Simulation summary

PBEsol run on Fe monomer on Pt(100) (remark: the same calculation in r2SCAN+rVV10 missed its lab check on barriers) finished: E_a for hopping along the fast-diffusion direction = 1.236 eV, exchange-mechanism migration barrier of the adatom at the surface = 0.707 eV
PBEsol run on Y monomer on Cu(111) (remark: the same calculation in r2SCAN+rVV10 missed its lab check on barriers) finished: E_a for hopping along the fast-diffusion direction = 0.020 eV
PBEsol run on Pd monomer on Au(111) (remark: the same calculation in r2SCAN+rVV10 missed its lab check on barriers) finished: E_a for hopping along the fast-diffusion direction = 0.138 eV
RPBE run on Co monomer on Ru(0001) with a quarter of the first-layer atoms replaced by Pb (remark: not checked against measurements; the adatom is metastable, as it's lower once it enters or rearranges the surface; the added element's arrangement is assumed) finished: E_a for hopping along the fast-diffusion direction = 0.904 eV, exchange-mechanism migration barrier of the adatom at the surface = 0.980 eV
PBEsol run on one osmium atom adsorbed on a 1T-phase HfS₂ monolayer (remark: the same calculation in r2SCAN+rVV10 missed its lab check on barriers; assumes that the spin changes freely along the path) finished: E_a for hopping along the fast-diffusion direction = 0.625 eV
PBEsol run on a single Nb adatom on Zr(0001) (remark: the same calculation in r2SCAN+rVV10 missed its lab check on barriers) finished: E_a for hopping along the fast-diffusion direction = 0.177 eV
RPBE run on Zr monomer on Rh(110) (remark: the same calculation in r2SCAN+rVV10 missed its lab check on barriers; the adatom is metastable, as it's lower once it enters or rearranges the surface) finished: E_a for hopping along the fast-diffusion direction = 0.192 eV, hopping diffusion barrier along the second easiest direction = 1.369 eV, exchange-mechanism migration barrier of the adatom at the surface = 0.347 eV
PBEsol run on Pt monomer on W(211) (remark: the same calculation in r2SCAN+rVV10 missed its lab check on barriers) finished: E_a for hopping along the fast-diffusion direction = 0.454 eV
r²SCAN+rVV10 run on single Hf adatom on clean NiSi(010) (Pnma setting with b as the shortest axis) (remark: this method missed its lab check on barriers; a lower site may have been missed; the adatom is metastable, as it's lower once it enters or rearranges the surface; it may sink or react before it hops; the thin slab distorts; the surface is metastable, as it has a lower form) finished: E_a for hopping along the fast-diffusion direction = 0.592 eV
HSE06//r²SCAN+rVV10 run on single Al adatom on 1.5%-biaxially-tensile-strained monolayer WSe₂ (remark: the same calculation in r2SCAN+rVV10 missed its lab check on barriers; the program warned about an electronic state; may depend on the cell and k-mesh) finished: E_a for hopping along the fast-diffusion direction = 0.227 eV
rev-vdW-DF2 run on single Cu adatom on bare C54-TiSi2(001) (remark: the same calculation in r2SCAN+rVV10 missed its lab check on barriers; the adatom is only metastable, as it can enter the surface; the adatom is metastable, as it's lower once it enters or rearranges the surface; it may sink or react before it hops; the thin slab distorts; the surface is metastable, as it has a lower form) finished: E_a for hopping along the fast-diffusion direction = 0.741 eV, hopping diffusion barrier along the second easiest direction = 0.915 eV
PBEsol run on a single Bi adatom on Zn(0001) (remark: the same calculation in r2SCAN+rVV10 missed its lab check on barriers) finished: E_a for hopping along the fast-diffusion direction = 0.100 eV
RPBE run on Co monomer on Mo(211) (remark: the same calculation in r2SCAN+rVV10 missed its lab check on barriers; functionals disagree on its spin) finished: E_a for hopping along the fast-diffusion direction = 0.463 eV, hopping diffusion barrier along the second easiest direction = 1.317 eV, exchange-mechanism migration barrier of the adatom at the surface = 1.344 eV
rev-vdW-DF2 run on one palladium atom adsorbed on a 1T-phase PtS₂ monolayer (remark: the same calculation in r2SCAN+rVV10 missed its lab check on barriers) finished: E_a for hopping along the fast-diffusion direction = 0.066 eV
HSE06//r²SCAN+rVV10 run on lone Co ad-atom directly on InAs(110), with no layer in between (remark: the same calculation in r2SCAN+rVV10 missed its lab check on barriers; the adatom is metastable, as it's lower once it enters or rearranges the surface; it may sink or react before it hops; it lies within the top layers, so is no ordinary adatom; assumes that the spin changes freely along the path) finished: E_a for hopping along the fast-diffusion direction = 0.096 eV, hopping diffusion barrier along the second easiest direction = 0.841 eV